Simulation summary

Ti<sub>2</sub>IrGe<sub>2</sub> in C2/m, No. 12, (001) surface, film thickness 8.4 Å
functional: r2SCAN meta-GGA
surface energy per unit area: 1.38 J/m²

Sr2Ag in C2/m
functional: DFT (PBEsol)
density of states within about 0.2 eV of the Fermi energy: 0.738 states/eV per atom
Voigt–Reuss–Hill shear modulus: 10.23 GPa
Young's modulus E in the Hill approximation: 26.10 GPa
Hill-averaged Poisson ratio: 0.276
longitudinal wave velocity of the polycrystalline aggregate: 2.817 km s⁻¹
polycrystalline shear wave velocity: 1.566 km s⁻¹

Mo3VS3Te5 in P1
functional: rMS-RPBEl
density of states within about 0.4 eV of the Fermi energy: 0.323 states/eV per atom

Ba<sub>6</sub>Au<sub>3</sub>SbAs<sub>2</sub> in Immm, No. 71
functional: PBE0-1/3
Voigt–Reuss–Hill shear modulus: 22.23 GPa
Young's modulus E in the Hill approximation: 55.30 GPa
highest Gamma-point phonon wavenumber of the calculated cell: 114.4 1/cm
ΔE<sub>mix</sub> vs. Fm-3m Ba<sub>2</sub>AuSb and Fm-3m Ba<sub>2</sub>AuAs: 0.758 meV/atom
Hill-averaged Poisson ratio: 0.244
longitudinal wave velocity of the polycrystalline aggregate: 3.043 km s⁻¹

MgVI<sub>4</sub>, two-dimensional crystal
functional: r²SCAN+D3(BJ)
highest spin moment of any atom: 2.803 μB

Sr<sub>4</sub>SbBr<sub>5</sub> in C2/m, No. 12, (010) surface, film thickness 4.6 Å
functional: HISS
remark: doubtful: it includes the strain energy of another functional's geometry
surface energy per unit area: 0.36 J/m²

KTl<sub>2</sub>Br<sub>3</sub> in Immm, No. 71, (010) surface, film thickness 13.1 Å
functional: DFT (PBEsol)
E<sub>vac</sub> − E<sub>VBM</sub>: 5.33 eV

CsCdN<sub>3</sub>O<sub>6</sub> in R3, No. 146, sulfur replacing nitrogen, 16.7% S-doped
functional: r2SCAN meta-GGA
net spin magnetisation per cell: 1 μB
highest spin moment of any atom: 0.175 μB

PbSnPo<sub>2</sub> in R-3m, No. 166, (10-10) surface, film thickness 8.0 Å
functional: DFT (PBEsol)
surface energy per unit area: 0.37 J/m²

ordered Ta<sub>0.5</sub>Nb<sub>0.5</sub>VO<sub>5</sub> in P1, No. 1, neutral vanadium-site vacancy (5-fold site), 28-atom supercell, referenced to the pure elements
functional: HSE06 hybrid DFT
remark: doubtful
formation energy E<sub>f</sub>: 12.00 eV

Ru<sub>2</sub>Co in P-6m2, No. 187, (11-20) surface, film thickness 4.0 Å
functional: r2SCAN meta-GGA
density of states within about 0.2 eV of the Fermi energy: 1.032 states/eV per atom
DOS spin polarization near E<sub>F</sub>: -9.85 %
highest spin moment of any atom: 2.140 μB

ordered Hg<sub>0.5</sub>Zn<sub>0.5</sub>S<sub>0.5</sub>Se<sub>0.5</sub> in R3m, No. 160, (11-20) surface, film thickness 6.0 Å
functional: HSE06 hybrid DFT
computed minimum vertical band gap: 2.302 eV

CaZnGe<sub>2</sub>N<sub>4</sub> in I-4, No. 82
functional: r2SCAN meta-GGA
CBM effective mass: 0.20 m₀

PbCd<sub>5</sub>S<sub>3</sub>Te<sub>3</sub> in Cm, No. 8, neutral antisite sulfur on the tellurium sublattice (next to 4 Cd), 36-atom supercell, referenced to the pure elements
functional: DFT (PBEsol)
formation energy E<sub>f</sub>: -0.27 eV

ordered Ge<sub>0.9375</sub>Si<sub>0.0625</sub> in P1, No. 1, neutral germanium-site vacancy (site 11 of 15), periodic cell with 32 atoms
functional: optB88-vdW
computed HOMO-LUMO gap: 0.000 eV

ZnHgGe2P2As2 in P1
functional: r2SCAN meta-GGA
bulk modulus: 73 GPa